Computed values

* LiTlCdO$_{3}$ in #31: r²SCAN volume 12.4 Å³ per atom
* AsCl$_{5}$ in #59: r2SCAN with independent particles and HSE06's gap electronic permittivity by independent particles 3.17, spread of the onset of absorption between polarisations 0.43 eV, limiting solar efficiency of a film 500 nm thick 3.2 %, absorption coefficient at 589 nm 0.00 per μm
* Na$_{2}$Sr$_{3}$O$_{4}$ in #166: r2SCAN+rVV10 volume 15.8 Å³ per atom
* NaSr$_{4}$ in #194: r²SCAN phonon-limited resistivity at 300 K along the best direction in r2SCAN 14.82 μΩ cm, ratio of the highest to the lowest resistivity by direction in r2SCAN 1.44, phonon-limited resistivity at 77 K by Ziman's formula in r2SCAN 4.26 μΩ cm, rise of the phonon-limited resistivity with temperature at 300 K in r2SCAN 0.34 % per K, Drude lifetime of the electrons at 300 K in r2SCAN 33.5 fs, plasma energy in r2SCAN 2.81 eV
* ZrP$_{2}$S$_{6}$ in #84: HSE06+D3 calculated band gap 2.56 eV
* CaCl2-type CaBr2 in Pnnm, temperature: 300: Boltzmann equation in r2SCAN+rVV10 mean lattice thermal conductivity at 300 K by the Boltzmann equation in r2SCAN 1.58 W/(m K)
* Li$_{2}$Mo$_{3}$Ir$_{15}$ in #65: GGA-PBEsol density 19.03 g/cm³, states at Fermi level 0.66 per eV per atom
* RaAcAu3Pb in P3m1, No. 156: GGA-PBEsol logarithmic mean energy of the phonons that couple 4.8 meV, London penetration depth without defects 94 nm, coherence length without defects 2361 nm, product of λ and the phonons' mean square energy 19 meV²
* CaGa$_{2}$Cl$_{6}$ in #148: HSE calculated band gap 5.03 eV
* ThCo$_{2}$Si$_{2}$ in #139: r²SCAN formation energy -0.74 eV per atom
* PbNbS$_{2}$ in #194: r²SCAN resistivity at 300 K 19.0 μΩ cm
* SrGa2H2 in P-3m1: r2SCAN+rVV10 field gradient Vzz at Ga 4.79 10²¹ V/m², asymmetry η of the gradient at Ga 0.00, quadrupole resonance frequency of ⁶⁹Ga 9.90 MHz, quadrupole coupling of ⁶⁹Ga 19.79 MHz